Simulation summary

[DFT-r2SCAN] Ca2Ag (Pnma), (110) surface, 7.1 Å film: workfunction = 2.97 eV
[HSE12] PtSnS (Pca21), (100) surface, 9.2 Å film (remark: doubtful: the k-points may have missed a band edge, or a crossing of bands): calculated direct band gap = 0.959 eV
[DFT-HSE06] (1 1 0)-oriented TiPd4 surface (I4/m, #87), 8.7 Å thin film: calculated band gap = 0.00 eV
[DFT-PBEsol] Lu3Au3Sb4 (I-43d, #220), scandium incorporated on the lutetium sublattice (ScLu), site fraction 1/12: substitution energy = 0.28 eV
[PET-OMat-S (machine-learned potential)] Sc3Ru2Ir (P-3m1, #164): lowest Γ-point phonon frequency excluding acoustic modes (imaginary reported as negative) = 74.93 cm-1
[DFT-HSE06] (0 1 0)-oriented MnAl2 surface (Fddd, #70), 7.9 Å thin film: calculated band gap = 0.00 eV
[HISS] (11-20)-oriented AgCuF6 surface (R-3, #148), 7.9 Å thin film: net spin moment = 0.00 Bohr magnetons per atom
[DFT (LDA)] TaMoNiAl (F-43m, #216): density of states within about 0.2 eV of the Fermi energy = 0.524 states/eV per atom, avg. Fermi velocity v_F = 2.414 10⁵ m/s
[DFT-HSE06] Li2CrCl4 (C2/c, #15), neutral vacant lithium site (VLi) (6-fold site), 28-atom simulation cell, with respect to the elemental phases (remark: not the ground state; doubtful: it includes the strain energy of another functional's geometry): defect formation energy = 3.02 eV
[r2SCAN+rVV10] CoNi2InSb (P-6m2, #187): ΔE_f = 0.00 eV per atom
[r2SCAN+D3(BJ)] Ta3WS6Se2 (Imm2, #44), antimony incorporated on the selenium sublattice (SbSe), site fraction 1/4: density of states within about 0.4 eV of the Fermi energy = 0.445 states/eV per atom
[HSE12s] Zr3ZnIn2 (P4/mmm, #123), neutral hydrogen interstitial defect (H_i), simulation box of 24 atoms: density of states within about 0.4 eV of the Fermi energy = 0.557 states/eV per atom
[DFT-r2SCAN] Mg2TiAu3 (P4/mmm, #123): ΔE_f = -0.55 eV per atom
[r2SCAN+D3(BJ)] Sr2LaTaO6 (P21/c), Ba substituting for La, 1 in 4: net spin magnetization integrated over the cell = 1 μB, maximum site-projected spin moment = 0.160 μB
[vdW-DF2] SrGeF6 (R-3, #148), neutral vacant fluorine site (VF), simulation box of 32 atoms: net spin magnetization integrated over the cell = 1 μB, maximum site-projected spin moment = 0.497 μB
[DFT-HSE06] Zr4Ru7Si6 (Im-3m, #229): density of states within about 0.4 eV of the Fermi energy = 0.318 states/eV per atom